Calculated properties

the reaction Mo(HN(CH3)2)(N(CH3)2)2(NH)* → Mo(N(CH3)2)2(NH)* + HN(CH3)2* on Mo/N-terminated β-Mo2N(001)
functional: rev-vdW-DF2
remark: this method puts whole depositions too far uphill
reaction energy with each species adsorbed separately: -0.30 eV

fluorinated bixbyite Y2O3(111), with 3.1 F per nm², reaction Y* + 3 F* + 3 Hhfac(g) → Y vacancy + Y(hfac)3(g) + 3 HF(g) at a top Y atom (originally bonded to 3 O and 3 F), 1.94 nm² cell
functional: ωB97M-V//r2SCAN+rVV10
remark: r2SCAN+rVV10 missed its lab check on which materials etch
overall reaction energy, normalized per atom removed: 7.01 eV

bare Co(0001), reaction MoO2Br2 → MoO2Br* + Br*, 0.84 nm² cell
functional: RPBE//r2SCAN+rVV10
remark: r2SCAN+rVV10 missed its lab check on barriers; the adsorbed molecule has a nearly broken bond
transition-state energy relative to the adsorbed state: -0.07 eV

amorphous InGaZnO4 with a low mass density of 4.75 g cm⁻³, In atom (neighbours O at 2.07, 2.10, 2.13, 2.15 and 2.17 Å; nearest metal Ga at 3.02 Å; 2.26 Å from the defect) at an O vacancy (charge +2; the missing O was bonded to 1 In, 1 Ga and 1 Zn; nearest metals Zn at 2.0 Å, In at 2.3 Å, Ga at 2.9 Å, Zn at 3.2 Å and Ga at 3.3 Å)
functional: DFT-r2SCAN
remark: such values missed their lab check, which had only other elements; a learned potential made the glass
¹¹⁵In quadrupolar coupling constant C_Q: 199 MHz
electric field gradient asymmetry parameter: 0.66

amorphous Al2O3 with 7.2 OH per nm², surface O atom (bonded to H and Al, and to Al of the adsorbate; 0.1 Å below the adsorbate-free surface's top heavy atom) beside intact adsorbed AlMe3, coverage 0.90 per nm²
functional: r2SCAN ΔSCF on r2SCAN+rVV10 geometries
remark: its lab check passed, but had no case like this; one small patch, and a learned potential made the glass; the surface is metastable, as it has a lower form; at best metastable, as a reacted form is lower; a bond of the surface opens
EB(O 1s) (adsorbate-free surface E_vac = 0, calibrated to one experimental line): 537.63 eV
O 1s CLS relative to the substrate component: 1.60 eV
initial-state O 1s chemical shift referenced to the substrate signal: 0.71 eV
O 1s core-level shift from the substrate line (final-state part only): 0.89 eV

Mo (molybdenum) (space group Im-3m), migration of the C interstitial
functional: RPBE + harmonic transition-state theory on rescaled r2SCAN geometries and vibrations
remark: the same calculation in r2SCAN missed its lab check on diffusivities
log10 of the diffusion coefficient in m²/s at 100 °C: -23.8
log10 of the diffusion coefficient in m²/s at 400 °C: -16.1
log10 of the diffusion coefficient in m²/s at 800 °C: -12.6
activation energy for diffusion from the Arrhenius slope at 400 °C: 1.27 eV
base-10 logarithm of the Arrhenius prefactor for diffusion in m²/s at 400 °C: -6.6

zinc-blende indium monoarsenide (space group F-43m), Al dopant on an In site (Al_In), 1 × 10²⁰ neutral defects per cubic centimeter
functional: HSE06 (partly with r2SCAN force constants) + T-matrix and Boltzmann transport
remark: the same calculation in r2SCAN missed its lab check
300 K lattice thermal conductivity with phonon MFPs boundary-limited to 20 nm: 3.05 W m⁻¹ K⁻¹
300 K lattice thermal conductivity with phonon MFPs boundary-limited to 100 nm: 6.56 W m⁻¹ K⁻¹
300 K lattice thermal conductivity with phonon MFPs boundary-limited to 1000 nm: 13.6 W m⁻¹ K⁻¹

CoSi (cobalt monosilicide) (space group P213), Mo dopant on a Co site (Mo_Co)
functional: DFT-r2SCAN
point-defect relaxation volume from a 216-site supercell calculation: 10.6 Å³
d_min(defect–Si): 2.34 Å
Q_Bader(Mo), defect atom: -0.03 e